First-principles data

Task: estimate the r2SCAN+rVV10 and r2SCAN result for ZrS<sub>3</sub> (P2<sub>1</sub>/m).
Answer: strongest infrared line wavenumber 242 cm-1, integrated molar absorption coefficient of the strongest IR band 683 km/mol, IR intensity summed over all modes 1050 km/mol and highest polar LO phonon frequency 537 cm-1

Q: What does r2SCAN+U and HSE06 give for MnScF<sub>7</sub> (P2<sub>1</sub>)?
A: The strongest infrared line wavenumber is 560 cm-1, the integrated molar absorption coefficient of the strongest IR band is 776 km/mol, the IR intensity summed over all modes is 4732 km/mol and the highest polar LO phonon frequency is 768 cm-1.

Q: What does r2SCAN+U and HSE06 give for K<sub>4</sub>Fe<sub>2</sub>O<sub>5</sub> (P2<sub>1</sub>/c)?
A: The strongest infrared line wavenumber is 568 cm-1, the integrated molar absorption coefficient of the strongest IR band is 1113 km/mol, the IR intensity summed over all modes is 5477 km/mol and the highest polar LO phonon frequency is 715 cm-1.

Q: What does r2SCAN+U and HSE06 give for MnCr<sub>2</sub>SnO<sub>6</sub> (R3)?
A: The strongest infrared line wavenumber is 480 cm-1, the integrated molar absorption coefficient of the strongest IR band is 2973 km/mol, the IR intensity summed over all modes is 7788 km/mol and the highest polar LO phonon frequency is 704 cm-1.

Task: estimate the DFT-r2SCAN result for LuInO<sub>3</sub> (P6<sub>3</sub>cm).
Answer: strongest infrared line wavenumber 263 cm-1, integrated molar absorption coefficient of the strongest IR band 1448 km/mol, IR intensity summed over all modes 3315 km/mol and highest polar LO phonon frequency 645 cm-1

Q: What does r2SCAN+rVV10 and HSE06 give for Co(C<sub>2</sub>H<sub>8</sub>N<sub>2</sub>)(C<sub>2</sub>O<sub>4</sub>) (P-1)?
A: The strongest infrared line wavenumber is 1641 cm-1, the integrated molar absorption coefficient of the strongest IR band is 1606 km/mol, the IR intensity summed over all modes is 5738 km/mol and the highest polar LO phonon frequency is 3473 cm-1.

Q: What does DFT-r2SCAN give for moganite (SiO2) (C2/c)?
A: The strongest infrared line wavenumber is 1073 cm-1, the integrated molar absorption coefficient of the strongest IR band is 602 km/mol, the IR intensity summed over all modes is 2427 km/mol and the highest polar LO phonon frequency is 1255 cm-1.

Q: What does DFT-r2SCAN give for Y3ONS2 (C2/m)?
A: The strongest infrared line wavenumber is 383 cm-1, the integrated molar absorption coefficient of the strongest IR band is 1357 km/mol, the IR intensity summed over all modes is 6315 km/mol and the highest polar LO phonon frequency is 691 cm-1.

Task: estimate the DFT-r2SCAN result for BaPt(BO<sub>3</sub>)<sub>2</sub> (R-3).
Answer: strongest infrared line wavenumber 1193 cm-1, integrated molar absorption coefficient of the strongest IR band 7801 km/mol, IR intensity summed over all modes 9634 km/mol and highest polar LO phonon frequency 1335 cm-1

Task: estimate the r2SCAN+rVV10 and r2SCAN result for ZrOF2 (Pca21).
Answer: strongest infrared line wavenumber 238 cm-1, integrated molar absorption coefficient of the strongest IR band 370 km/mol, IR intensity summed over all modes 2472 km/mol and highest polar LO phonon frequency 802 cm-1

Task: estimate the r2SCAN+U and HSE06 result for VO<sub>2</sub> (C2/m).
Answer: strongest infrared line wavenumber 547 cm-1, integrated molar absorption coefficient of the strongest IR band 2002 km/mol, IR intensity summed over all modes 4735 km/mol and highest polar LO phonon frequency 923 cm-1

Task: estimate the DFT-r2SCAN result for Sr3InRhO6 (R-3c).
Answer: strongest infrared line wavenumber 527 cm-1, integrated molar absorption coefficient of the strongest IR band 1142 km/mol, IR intensity summed over all modes 6105 km/mol and highest polar LO phonon frequency 601 cm-1

Q: What does r2SCAN and HSE06 give for CaRuO<sub>4</sub> (Pbcn)?
A: The strongest infrared line wavenumber is 624 cm-1, the integrated molar absorption coefficient of the strongest IR band is 1053 km/mol, the IR intensity summed over all modes is 4886 km/mol and the highest polar LO phonon frequency is 835 cm-1.

Q: What does DFT-r2SCAN give for SrAs<sub>2</sub>O<sub>6</sub> (P6<sub>3</sub>/mcm)?
A: The strongest infrared line wavenumber is 533 cm-1, the integrated molar absorption coefficient of the strongest IR band is 2593 km/mol, the IR intensity summed over all modes is 5652 km/mol and the highest polar LO phonon frequency is 780 cm-1.

Q: What does DFT-r2SCAN give for Na<sub>5</sub>Nd<sub>4</sub>Ge<sub>4</sub>O<sub>16</sub>F (I-4)?
A: The strongest infrared line wavenumber is 748 cm-1, the integrated molar absorption coefficient of the strongest IR band is 2902 km/mol, the IR intensity summed over all modes is 16315 km/mol and the highest polar LO phonon frequency is 838 cm-1.

Q: What does r2SCAN+rVV10 and r2SCAN give for GaAlSeS (P3m1)?
A: The strongest infrared line wavenumber is 363 cm-1, the integrated molar absorption coefficient of the strongest IR band is 705 km/mol, the IR intensity summed over all modes is 1053 km/mol and the highest polar LO phonon frequency is 445 cm-1.

Task: estimate the DFT-r2SCAN result for SmMoO<sub>4</sub>Cl (C2/m).
Answer: strongest infrared line wavenumber 905 cm-1, integrated molar absorption coefficient of the strongest IR band 1462 km/mol, IR intensity summed over all modes 5416 km/mol and highest polar LO phonon frequency 997 cm-1

Task: estimate the DFT-r2SCAN result for Ag<sub>2</sub>HgGeS<sub>4</sub> (I-42m).
Answer: strongest infrared line wavenumber 349 cm-1, integrated molar absorption coefficient of the strongest IR band 960 km/mol, IR intensity summed over all modes 2283 km/mol and highest polar LO phonon frequency 385 cm-1

Q: What does r2SCAN+U and HSE06 give for Bi2CoPdO6 (P21/c)?
A: The strongest infrared line wavenumber is 424 cm-1, the integrated molar absorption coefficient of the strongest IR band is 699 km/mol, the IR intensity summed over all modes is 8360 km/mol and the highest polar LO phonon frequency is 601 cm-1.

Task: estimate the DFT-r2SCAN result for Th(SeO<sub>3</sub>)<sub>2</sub> (P2<sub>1</sub>/c).
Answer: strongest infrared line wavenumber 614 cm-1, integrated molar absorption coefficient of the strongest IR band 1281 km/mol, IR intensity summed over all modes 7370 km/mol and highest polar LO phonon frequency 877 cm-1

Q: What does DFT-r2SCAN give for SrEr2S4 (Pnma)?
A: The strongest infrared line wavenumber is 189 cm-1, the integrated molar absorption coefficient of the strongest IR band is 1123 km/mol, the IR intensity summed over all modes is 3187 km/mol and the highest polar LO phonon frequency is 354 cm-1.

Experiment gives ZnTe (ZnS structure, F-43m) a zone-centre LO phonon of 206 cm⁻¹ (infrared reflectivity oscillator fit).
Q: What does r2SCAN+rVV10 and r2SCAN give for ZnTe (P6<sub>3</sub>mc)?
A: The strongest infrared line wavenumber is 181 cm-1, the integrated molar absorption coefficient of the strongest IR band is 171 km/mol, the IR intensity summed over all modes is 267 km/mol and the highest polar LO phonon frequency is 208 cm-1.

Q: What does DFT-r2SCAN give for Ga<sub>7</sub>BN<sub>8</sub> (Cm)?
A: The strongest infrared line wavenumber is 615 cm-1, the integrated molar absorption coefficient of the strongest IR band is 1986 km/mol, the IR intensity summed over all modes is 15387 km/mol and the highest polar LO phonon frequency is 836 cm-1.

Q: What does r2SCAN+rVV10 and r2SCAN give for Cs<sub>3</sub>OCl (Pnma)?
A: The strongest infrared line wavenumber is 155 cm-1, the integrated molar absorption coefficient of the strongest IR band is 455 km/mol, the IR intensity summed over all modes is 1448 km/mol and the highest polar LO phonon frequency is 325 cm-1.

Q: What does DFT-r2SCAN give for Hf3SiO8 (P-43m)?
A: The strongest infrared line wavenumber is 580 cm-1, the integrated molar absorption coefficient of the strongest IR band is 6082 km/mol, the IR intensity summed over all modes is 11907 km/mol and the highest polar LO phonon frequency is 894 cm-1.

Task: estimate the DFT-r2SCAN result for DyAlO3 (Pnma).
Answer: strongest infrared line wavenumber 445 cm-1, integrated molar absorption coefficient of the strongest IR band 755 km/mol, IR intensity summed over all modes 4118 km/mol and highest polar LO phonon frequency 759 cm-1

Q: What does DFT-r2SCAN give for OsAl2 (I4/mmm)?
A: The strongest infrared line wavenumber is 257 cm-1, the integrated molar absorption coefficient of the strongest IR band is 1779 km/mol, the IR intensity summed over all modes is 2403 km/mol and the highest polar LO phonon frequency is 371 cm-1.

Task: estimate the DFT-r2SCAN result for MgCd<sub>4</sub>O<sub>5</sub> (I4/mmm).
Answer: strongest infrared line wavenumber 311 cm-1, integrated molar absorption coefficient of the strongest IR band 2248 km/mol, IR intensity summed over all modes 6321 km/mol and highest polar LO phonon frequency 613 cm-1

Q: What does r2SCAN+rVV10 and r2SCAN give for MgZn<sub>2</sub>Te<sub>3</sub> (Cc)?
A: The strongest infrared line wavenumber is 258 cm-1, the integrated molar absorption coefficient of the strongest IR band is 184 km/mol, the IR intensity summed over all modes is 1084 km/mol and the highest polar LO phonon frequency is 276 cm-1.

Task: estimate the DFT-r2SCAN result for Ba<sub>2</sub>GeO<sub>2</sub>S<sub>2</sub> (P2<sub>1</sub>/m).
Answer: strongest infrared line wavenumber 666 cm-1, integrated molar absorption coefficient of the strongest IR band 491 km/mol, IR intensity summed over all modes 2949 km/mol and highest polar LO phonon frequency 715 cm-1

Q: What does PBEsol+U give for LaRhSbO<sub>6</sub> (P312)?
A: The strongest infrared line wavenumber is 482 cm-1, the integrated molar absorption coefficient of the strongest IR band is 2392 km/mol, the IR intensity summed over all modes is 7114 km/mol and the highest polar LO phonon frequency is 668 cm-1.

Task: estimate the DFT-r2SCAN result for K<sub>7</sub>Ta(SO<sub>4</sub>)<sub>6</sub> (R-3).
Answer: strongest infrared line wavenumber 836 cm-1, integrated molar absorption coefficient of the strongest IR band 6151 km/mol, IR intensity summed over all modes 24332 km/mol and highest polar LO phonon frequency 1266 cm-1